First-principles data

| Compound | Case | Functional | Remark | Result |
|---|---|---|---|---|
| V_O near the interface of orthorhombic HfO$_{2}$ with its (100) face on amorphous SiO$_{2}$ | site 1.8 Å deep in the orthorhombic HfO$_{2}$ layer from interface 2, bound to 3 Hf atoms | HSE | one site in one model | net spin magnetic moment in charge state +1 1 μ_B; shortest Hf–Hf internuclear distance across the vacancy with defect charge q = +1 3.43 Å; largest Hirshfeld-projected spin on any one atom, an Hf atom, charge state +1 0.27 μ_B |
| Si vacancy near the SiO$_{2}$/relaxed Si$_{0.5}$Ge$_{0.5}$(001) interface | Si$_{0.5}$Ge$_{0.5}$ side of interface 2, d = 3.3 Å, NN = 2 Ge + 2 Si | HSE | one site in one model | net spin magnetic moment in charge state -1 1 μ_B; shortest Ge–Ge internuclear distance across the vacancy with defect charge q = -1 2.72 Å; largest Hirshfeld-projected spin on any one atom, an Si atom, charge state -1 0.45 μ_B |